{"compound": "amorphous In-Ga-Zn-O (In:Ga:Zn = 1:4:1)", "system": "O atom (bonded to 2 Ga and 1 Zn at 1.82 to 2.06 Å), defect-free, quenched sample 8", "method": "LAK on r2SCAN geometries", "remark": "such values missed their lab check; a learned potential made the glass", "electric quadrupole coupling constant C_Q of the O-17 nucleus [MHz]": 5.74}
{"compound": "hexagonal lanthanum(III) oxide", "space_group": "P-3m1", "system": "substitutional yttrium on the lanthanum site paired with substitutional strontium on the lanthanum site, charge 0, spin 1/2, about C1 symmetry, nucleus: O with 1 Y at 2.42 Å, 1 O at 2.49 Å, 3 La at 2.66 to 2.93 Å and 1 Sr at 2.72 Å, with the most spin", "method": "hybrid DFT (HSE06)", "remark": "a lower, rearranged state exists", "smallest-magnitude principal value of the ¹⁷O hyperfine tensor [MHz]": 41.0, "principal component of A(¹⁷O) with the second-largest magnitude [MHz]": 42.0, "oxygen-17 hyperfine interaction tensor eigenvalue farthest from zero [MHz]": -228, "core spin-polarisation contribution to A_iso(¹⁷O) [MHz]": 78.5}
{"compound": "the gas-phase protolysis WO(CH3O)Cl3 + CH3OH → WO(CH3O)2Cl2 + HCl", "method": "PW6B95-D3(BJ)//ωB97X-D3(BJ)", "remark": "the same calculation in ωB97M-V missed its lab check on transition metals' reaction enthalpies", "ΔH_rxn at 298 K [kJ/mol]": -25.2}
{"compound": "reaction in water of the HF2⁻ anion with the silicon nitride model compound Si(NH2)2(OH)-NHSiH3 to break the Si–N bond", "system": "1 further explicit water, etchant at 1 mol/L, associative path", "method": "ωB97M-V/SMD//B3LYP-D4", "remark": "this method missed its lab check; the change with temperature is unreliable; probably overstates the barrier, as another protonated group would leave first; with so few waters the barrier may be far off; ωB97M-V's Si-N barriers are far below those from measured etch rates", "Gibbs free energy barrier at 80 °C (largest rise from the reactants or any preceding minimum) [kJ/mol]": 68.9, "log10 of the reaction rate per bond in 1/s from the Eyring equation at 80 °C with 1 M etchant": 2.7}
{"compound": "InGaZnO4 (amorphous)", "system": "O atom (bonded to 1 In and 2 Ga; 2.65 Å from the defect) at an O vacancy holding one H (charge -1; as H on metal; the missing O was bonded to 1 In, 2 Ga and 1 Zn; nearest metals Ga at 1.5 Å, Zn at 1.7 Å, In at 2.4 Å, Ga at 2.5 Å and Ga at 2.9 Å)", "method": "DFT (r2SCAN)", "remark": "such values missed their lab check; a learned potential made the glass; it may ionize in a larger cell; metals trap two of the electrons, and in HSE06 such forms are almost never as stable as charge +1", "electric quadrupole coupling constant C_Q of the O-17 nucleus [MHz]": 4.63, "EFG tensor asymmetry": 0.49}
{"compound": "the reactant complex of the gas-phase abstraction Ir(EtCp)(CO)2 + CH3 → Ir(cyclo[C(CHCH3)CHCHCHCH])(CO)2 + CH4", "system": "doublet", "method": "ωB97M-V//ωB97X-D3(BJ)", "remark": "not checked against measurements", "H_rel (298 K, separated reactants as zero) [kJ/mol]": -4.2}
{"compound": "baddeleyite (zirconium oxide)", "system": "substitutional platinum on the zirconium site, net spin 1 μB at charge -3 and 0 μB at charge -4, in a metastable form at charge -3", "method": "HISS", "remark": "it has rearranged away from the named sites; one charge is never the lowest (negative U)", "ΔQ in the one-dimensional configuration coordinate diagram (-3/-4) [amu^½ Å]": 4.91, "maximum atomic displacement between charge states -3 and -4 [angstrom]": 0.31}
{"compound": "Mo_Si defect near the amorphous SiO2/1L MoS2 interface", "system": "4.2 Å into the amorphous SiO2 from interface 2, at a site bonded to 4 O, Fermi level at the VBM of monolayer MoS2, against bcc Mo and Si", "method": "r2SCAN+rVV10", "remark": "one site in one model; not checked against measurements", "defect formation energy in charge state +1 [eV]": 4.28, "defect formation energy in charge state 0 [eV]": 4.78}
{"compound": "gas-phase dissociation CrO2(OH)(OiPr) → CrO(OH)(OiPr) + O", "method": "B2GP-PLYP-D3(BJ)//ωB97X-D3(BJ)", "remark": "not checked against measurements; the double hybrid and the other functionals disagree; spin-contaminated", "bond dissociation energy at 0 K [eV]": 6.18}
{"compound": "amorphous In-Ga-O with In:Ga = 1:1", "system": "O atom (neighbours Ga at 1.89 Å (which has 5 O), Ga at 2.00 Å (5 O), In at 2.18 Å (7 O), In at 2.29 Å (6 O)), defect-free, quenched sample 8", "method": "LAK ΔSCF on r2SCAN geometries", "remark": "not checked against measurements; a learned potential made the glass", "oxygen 1s core-level binding energy minus its mean value in the film without defects [eV]": -0.14}
{"compound": "clean (010)-oriented NiSi surface (Pnma convention, b shorter than a and c)", "system": "surface Si atom (bonded to 4 Ni and Si, and to Cl and W of the adsorbate; 0.1 Å above the adsorbate-free surface's top heavy atom) beside intact adsorbed WCl5, coverage 0.89 per nm²", "method": "RPBE ΔSCF on r2SCAN+rVV10 geometries", "remark": "its lab check passed, but had no case like this; the thin slab distorts; the surface is metastable, as it has a lower form; at best metastable, as a reacted form is lower", "Si 2p3/2 core-level binding energy relative to E_F (calibrated against one experimental peak) [eV]": 100.06, "Si 2p3/2 chemical shift referenced to the substrate's own Si 2p3/2 line [eV]": 0.39}
{"compound": "amorphous SiO2 surface with 4.1 OH groups per nm²", "system": "band of the C-C stretch of CH3 bonded to C (the lower in wavenumber of 2 such; 2 modes per cell) at the reacting site after the step O-H* + SiMe3(NEt2) → O-SiMe2(NEt2)* + CH4, 1.5 nm² cell", "method": "rev-vdW-DF2", "remark": "such values missed their lab check in r2SCAN+rVV10; one small patch, and a learned potential made the glass; the product may have lower forms", "intensity-weighted average harmonic wavenumber [cm^-1]": 872}
{"compound": "amorphous In-Ga-Zn-O (In:Ga:Zn = 2:1:1)", "system": "In atom (bonded to 5 O; 3.11 Å from the defect) at an O vacancy holding two H (charge 0; as two H on metals; the missing O was bonded to 3 In; nearest metals In at 1.9 Å, In at 2.1 Å, In at 2.3 Å, In at 3.1 Å and Ga at 3.4 Å)", "method": "DFT (r2SCAN)", "remark": "not checked against measurements; a learned potential made the glass; with the core hole its sign may differ", "In 1s binding energy shift without final-state effects, relative to the In average in the defect-free film [eV]": 0.11, "initial-state contribution to the In 1s binding energy shift, referenced to the same atom with no defect present [eV]": 0.08}
{"compound": "Na/Al co-substituted wurtzite ZnO with cation-site fractions of 25% Na and 25% Al", "system": "stress-free, one quasi-random Zn24Na12Al12O48 cell, uniform polarization reversal through the layered hexagonal structure", "method": "DFT (LDA)", "remark": "the same calculation in r2SCAN+rVV10 missed its lab check; real films switch at far lower fields", "forward-switching intrinsic E_c, from the steepest gradient of the energy–polarization path [MV/cm]": 12.9, "intrinsic coercive field from max. dE/dP along the path, backward switching [MV/cm]": 12.9}
{"compound": "hydrogen interstitial (H_i) in amorphous In-Ti oxide with In:Ti = 5:1", "system": "mean over sites", "method": "DFT (r2SCAN)", "remark": "a learned potential made the glass; not checked against measurements; only 6 of 18 sites gave a value", "min. single-hop energy barrier for hydroxyl formation from H bound to metal, charge state -1 [eV]": 0.93}
{"compound": "reactant complex of the gas-phase protolysis Rh(C2H4)2Cp + CH3C(O)OH → Rh(CH3C(O)O)(C2H4)2 + CpH", "system": "singlet", "method": "PBE0-D3(BJ)//ωB97X-D3(BJ)", "remark": "not checked against measurements", "H_rel (298 K, separated reactants as zero) [kJ/mol]": -34.5}
{"compound": "layered hexagonal (held flat) AlN with C on 2.08% of the anion sites and O on 2.08% of the anion sites", "system": "stress-free, Al48CN46O cell", "method": "HSE06 on r2SCAN+rVV10 geometries", "remark": "not checked against measurements", "energy difference from the wurtzite phase, E − E_wurtzite [meV per formula unit]": 208.0}
{"compound": "2H-WS2 (P63/mmc) substitutionally doped with selenium to 7.7×10²⁰ cm⁻³ (2.08% of the sulfur sites)", "system": "bulk layered crystal, periodic array of neutral dopants, at the undoped r2SCAN+rVV10 lattice, no spin-orbit coupling", "method": "HSE06 on r2SCAN+rVV10 geometries", "remark": "not checked against measurements", "host-core-aligned shift of the valence band maximum (VBM) with doping [eV]": -0.001, "remaining spectral weight at the top of the valence band [%]": 100, "Se contribution to the valence band maximum [%]": 0.5, "ΔE_CBM (doped minus undoped, host cores aligned) [eV]": -0.012, "retained spectral weight at the conduction band minimum (CBM) [%]": 100, "atom-projected weight of Se at the conduction band edge E_C [%]": 1.3}
{"compound": "Mg/Pt(111) (single adatom, B step, triangular microfacet)", "method": "RPBE", "remark": "the same calculation in r2SCAN+rVV10 missed its lab check on barriers; the program warned about an electronic state", "migration barrier along the step bottom, by hopping [eV]": 0.210, "interlayer hopping barrier E_a, upper step edge → lower terrace [eV]": 0.427, "step-down diffusion barrier via atomic exchange, relative to the upper-edge site [eV]": 0.673, "ΔE_ES for the exchange mechanism, E_TS(descent) − E_TS(terrace) [eV]": 0.621}
{"compound": "free-standing (001) slab of polar orthorhombic (Pca21) ZrO2 with 6 cation layers", "system": "polar axis c, 1×2 cell, with 2 × (OH⁻ added on the positive face and H⁺ added on the negative face), doped with 1 Ta for Zr and 1 N for O per 53 Å² cell, dopants in the outermost cation layer at the polarization's negative face", "method": "LDA on r2SCAN+rVV10 geometries", "remark": "the same calculation in r2SCAN+rVV10 missed its lab check", "segregation energy relative to the film midplane, with E_seg < 0 meaning segregation is favourable [eV per Ta]": -0.908}
{"compound": "amorphous Ga-Zn-O with Ga:Zn = 2:1", "system": "O atom (bonded to 2 Ga and 1 Zn; 3.13 Å from the defect) at an O vacancy holding one H (charge -1; as H on metal; the missing O was bonded to 2 Ga and 1 Zn; nearest metals Ga at 1.4 Å, Zn at 1.8 Å, Ga at 2.2 Å, Ga at 3.1 Å and Ga at 3.2 Å)", "method": "DFT (r2SCAN)", "remark": "not checked against measurements; a learned potential made the glass; metals trap two of the electrons; without the cell's charged background, about 0.2 eV higher per unit of positive charge; with the core hole its sign may differ", "O 1s binding energy shift without final-state effects, relative to the O average in the defect-free film [eV]": 0.16, "initial-state contribution to the O 1s binding energy shift, referenced to the same atom with no defect present [eV]": -0.09}
{"compound": "β-Si3N4(0001) (NH2: 6.0 nm⁻², NH: 6.0 nm⁻²)", "system": "etch step (*N)GeF3 + HF(g) → *NH + GeF4(g) (HF breaking the last Ge-N back bond; once the site has reacted with 2 HF; Ge in place of the reacting Si atom; the site also has a dative bond to *NH; the site also has a dative bond to *NH2), 1.50 nm² cell", "method": "r2SCAN+rVV10", "remark": "other bonds change too; the reference surface relaxed to a lower form", "zero-point contribution to the activation barrier measured from the adsorbed reactant [eV]": -0.09, "ZPE correction to the transition-state energy relative to the separated reactants [eV]": -0.04, "ZPE contribution to the overall reaction energy (reactants and products both separated) [eV]": 0.04}
{"compound": "Ta_Ge-doped rutile-type GeO2 (P42/mnm) at 6.25% Ge-site occupancy (2.2×10^21 cm^-3)", "system": "periodic array of neutral dopants, at the undoped r2SCAN lattice, no spin-orbit coupling", "method": "DFT (r2SCAN)", "remark": "not checked against measurements; dopant states pin the Fermi level, so the carrier count is an estimate", "zone-folding-corrected conduction-band group velocity relative to the undoped band's, at the Fermi level that one electron per dopant would give": 0.98, "Bloch character of the unfolded conduction band at the filling level for one electron per dopant atom [%]": 90, "Ta contribution to the conduction band at the energy reached by filling it with one electron per dopant [%]": 2.0, "pre-doping CB weight on the replaced atom at E_F for 1 e⁻ per dopant [%]": 3.3}
{"compound": "reaction Rh(Me-amd)(CO)2* → Rh(CO)2* + Me-amd* on Rh(111) precovered with 7.6 CO per nm²", "system": "1.57 nm² cell, Me-amd: N,N'-dimethylacetamidinate", "method": "rev-vdW-DF2", "remark": "this method missed its lab check on clean surfaces' barriers; any barrier to entering the layer is left out", "E_a,app (from the gas-phase reactant) [eV]": -2.21}
{"compound": "the gas-phase protolysis SnCl4 + HN(CH3)2 → Sn(N(CH3)2)Cl3 + HCl", "method": "transition-state theory with Eckart tunneling on r2SCAN-D4//ωB97X-D3(BJ)", "remark": "the same calculation in ωB97M-V missed its lab check on rates", "log₁₀ of the rate coefficient in cm³ molecule⁻¹ s⁻¹ at 100 °C in the high-pressure limit": -18.6, "log₁₀ of the rate coefficient in cm³ molecule⁻¹ s⁻¹ at 200 °C in the high-pressure limit": -17.4, "log₁₀ of the rate coefficient in cm³ molecule⁻¹ s⁻¹ at 300 °C in the high-pressure limit": -16.8, "log₁₀ of the rate coefficient in cm³ molecule⁻¹ s⁻¹ at 400 °C in the high-pressure limit": -16.4}
{"compound": "3C-SiC", "space_group": "F-43m", "system": "interstitial N, net spin 1 μB at charge 0 and 0 μB at charge -1", "method": "DFT (r2SCAN)", "remark": "one charge would lose its carrier to a band", "ΔQ in the one-dimensional configuration coordinate diagram (0/-1) [amu^½ Å]": 3.17, "maximum atomic displacement between charge states 0 and -1 [angstrom]": 0.42}
{"compound": "transition state of the gas-phase silylation Rh(hfac)(CO)2 + SiH2Cl2 → Rh(SiHCl2)(CO)2 + Hhfac", "system": "singlet path, step 1 of 2; Hhfac: hexafluoroacetylacetone (enol), hfac: hexafluoroacetylacetonate", "method": "ωB97X-D3(BJ)", "H-O internuclear distance for the bond formed in going from reactants to products [angstrom]": 2.60, "H-O Mayer bond order (bond formed by the reaction)": 0.00}
{"compound": "amorphous In-Zn-O with In:Zn = 1:1", "system": "Zn atom (bonded to 3 O; to 4 O without the defect; 1.68 Å from the defect) at an O vacancy (charge 0; the missing O was bonded to 2 In and 2 Zn; nearest metals In at 1.4 Å, Zn at 1.7 Å, In at 2.6 Å, Zn at 2.7 Å and Zn at 3.0 Å)", "method": "LAK on r2SCAN geometries", "remark": "such values missed their lab check; a learned potential made the glass; it may ionize in a larger cell", "nuclear quadrupole coupling constant C_Q of ⁶⁷Zn [MHz]": 24.8}
{"compound": "silicon", "space_group": "Fd-3m", "system": "interstitial Cu at the Frank partial of vacancy type, Burgers vector 1/3⟨111⟩, line along ⟨110⟩, fault plane (111), core structure: 5/7 ring, with every atom fourfold, one defect per 15.4 Å of line", "method": "HSE06 on r2SCAN geometries", "remark": "the same calculation in r2SCAN missed its lab check", "segregation energy to the dislocation for charge state +1, sign chosen so that positive means attraction [eV]": 0.41, "segregation energy to the dislocation for charge state 0, sign chosen so that positive means attraction [eV]": 0.81, "segregation energy to the dislocation for charge state -1, sign chosen so that positive means attraction [eV]": 1.18}
{"compound": "a shorted capacitor of wurtzite Zn0.67Mg0.33O (0001) between Ti-ended TiB2(0001) electrodes", "system": "8 cation planes thick, ordered alloy with zigzag chains of the rarer cation, AlB2-type TiB2 strained to fit the film, single domain", "method": "HSE06 band edges on the r2SCAN+rVV10 line-up", "remark": "this method missed its lab check; the electrode is strained by up to 7.3%; an interface reacted; carriers spilled into the film in r2SCAN+rVV10, so barriers and fields reflect a pinned band edge, not the interface", "E_C − E_F at the interface that the polarisation points away from [eV]": -0.84, "electron Schottky barrier height with polarization pointing toward the interface [eV]": 0.90, "hole barrier height for polarization directed away from the interface [eV]": 4.26, "E_F − E_V at the interface that the polarisation points towards [eV]": 2.52}
{"compound": "amorphous In-Ga-Zn-O (In:Ga:Zn = 3:2:1)", "system": "O atom (bonded to 1 In and 2 Ga; 3.49 Å from the defect) at an O vacancy holding one H (charge +1; as H on metal; the missing O was bonded to 1 In, 1 Ga and 1 Zn; nearest metals Ga at 1.8 Å, In at 2.1 Å, Zn at 2.3 Å, Ga at 3.1 Å and In at 3.7 Å)", "method": "HSE06 on r2SCAN geometries", "remark": "such values missed their lab check; a learned potential made the glass", "electric quadrupole coupling constant C_Q of the O-17 nucleus [MHz]": 3.88}
{"compound": "wurtzite aluminum nitride", "space_group": "P6_3mc", "system": "substitutional silicon on the aluminum site paired with substitutional lithium on the aluminum site, charge 0, spin 1/2, about C1 symmetry, nucleus: N with 4 Al at 1.89 to 1.90 Å, 2.88 Å from the atom with the most spin", "method": "DD-PBE0 on HSE06 geometries", "¹⁴N isotropic hyperfine coupling constant [MHz]": 3.64, "dipolar hyperfine coupling T of ¹⁴N (A∥ = A_iso + 2T) [MHz]": 2.48, "¹⁴N NQCC [MHz]": 0.28, "Voronoi spin population of the atom [electrons]": 0.043}